BaPd2In2Ga (P4/mmm) / r2SCAN / product of resistivity and electron mean free path along the least favourable axis 51.5 ×10⁻¹⁶ Ω m²
SrPt2AlSi (I-4m2) / r2SCAN / 4d-projected local density of states at the Fermi level per eV per strontium atom 0.42 / 5d-projected local density of states at the Fermi level per eV per platinum atom 0.26 / 3p-projected local density of states at the Fermi level per eV per aluminum atom 0.40 / 3p-projected local density of states at the Fermi level per eV per silicon atom 0.49
Na5At4Cl (I4/mmm, No. 139) / r²SCAN+rVV10 / V/N 33.4 Å³/atom
IrCuSn4 (I4_1/amd, No. 141) / r2SCAN / Fermi-level DOS including spin-orbit effects 0.28 per eV per atom
CaLa5P6 (C2/m) / r²SCAN+rVV10 / Im ε_inter at ħω = 0.5 eV 11 / Im ε_inter at ħω = 0.75 eV 6.5 / Im ε_inter at ħω = 1 eV 6.8 / Im ε_inter at ħω = 1.25 eV 7.2 / Im ε_inter at ħω = 1.5 eV 6.9 / Im ε_inter at ħω = 2 eV 6.2
Zr7Rh3 (P6_3mc, No. 186) / r2SCAN / CIELAB lightness L* 80 / CIELAB a* 0.00 / b* coordinate in CIELAB colour space 5 / C* value in CIELAB color space 5
HgTe (Pnma, No. 62) / r²SCAN+rVV10 shifted to the HSE06 gap / refractive index n along [100] at λ = 589 nm 3.89 / RI at 589 nm (along b) 4.51 / refractive index at 589 nm for light polarized along c 4.09 [experiment: HgTe (F-43m): refractive index = 3.7]
In3SnBi4 (C2/m, No. 12) / r²SCAN+rVV10 / Im ε_inter at ħω = 3 eV 12 / Im ε_inter at ħω = 5 eV 3.5